First-principles data

[r²SCAN] BaOs2B2 (space group I4/mmm): ΔEf = -0.26 eV atom⁻¹